First-principles data

With GAM, we obtain for AlSbSiS (space group P3m1) (remark: doubtful) a mean high-frequency relative permittivity of 8.000 and a directionally averaged long-wavelength refractive index of 2.828.
Calculations on 3R-silver indium oxide (uniaxially strained by -1.2% along [1-100]) with PET-OMat-S (machine-learned potential) yield a softest optical mode frequency at q = 0 (negative if unstable) of 78.05 cm^-1.
With PBEsol+D3, we obtain for Al₂Ga₂S₂TeSe₃ (space group P1) a mixing enthalpy with respect to Cc GaAlSSe₂ and Cc GaAlSTe₂ of 3.425 meV per atom.
Calculations on Cd₂Si₂AsP₃ (space group C2) with DFT (PBEsol) yield a reciprocal of the direction-averaged inverse hole effective mass of 0.223 m_0, a Hill-averaged shear modulus GH of 38.19 GPa, a polycrystalline Young's modulus (Hill) of 98.58 GPa, a polycrystalline Poisson's ratio ν (Hill average) of 0.291 and a polycrystalline longitudinal elastic wave velocity vl of 5.473 km s⁻¹.
Calculations on Ga₅InP₅As (space group P3m1) with PET-OMat-S+D3(BJ) (machine-learned potential) yield a mean atomic volume of 21.5 Å^3/atom.
With r2SCAN meta-GGA, we obtain for VTiC₂ (space group R-3m) (remark: without LO-TO splitting) a highest optical phonon frequency at Γ of 752 cm^-1.
With PBEsol+D4, we obtain for CsCl₂ (space group I4/mmm) a mean atomic volume of 36.1 Å^3/atom.
With WC, we obtain for HgMn₄SeTe₄ (space group I-4) (remark: not the ground state) a largest local spin magnetic moment μ_spin of 4.758 μ_B.